cleavage of hydrogen from surface-bound H2O, with OH and H both staying adsorbed, on NiSi2(111) terminated by silicon was studied in r2SCAN+rVV10//rev-vdW-DF2 (remark: the same calculation in rev-vdW-DF2 missed its lab check), where its activation energy (Ea) relative to the adsorbed reactant state equals 0.49 eV and its transition-state energy referenced to the vapor-phase reactant equals 0.14 eV.